Compound; Symmetry; Case; Method; Result
Ga2Te2Se; Cc, monoclinic; -; HSE06+SOC; "undoped Seebeck coefficient (best conducting, 900 K) -600 μV/K; undoped Seebeck coefficient (second, 900 K) -307 μV/K; undoped Seebeck coefficient (third, 900 K) 251 μV/K"
Be3SrO4; P-62c, hexagonal; at 600 kelvin; DFT (r2SCAN); "lattice thermal conductivity within one 100 nm grain (a) 5.2 W/(m K); lattice thermal conductivity within one 100 nm grain (b) 5.2 W/(m K); lattice thermal conductivity within one 100 nm grain (c) 4.4 W/(m K)"